Crystal, Symmetry, Case, Functional, Mean nearest-neighbour (NN) spacing [Å], Minimum distance from C to its nearest neighbors [Å], Largest C–ligand distance in the first coordination shell [Å]
WMo₂C₃, "P6̄m2, no. 187", "+2% uniaxial deformation along [11̄00], cell otherwise fixed", r²SCAN, 2.206, 2.205, 2.222